[LDA] Ag₂Rh₂Pt₅ (Imm2, orthorhombic): formation energy from the elements = 0.10 eV/atom
[r2SCAN] Fe₆Ga (R3̄m, rhombohedral), (0001)-oriented surface, thickness t = 17.1 Å: net magnetic moment μ = 2.25 μB/atom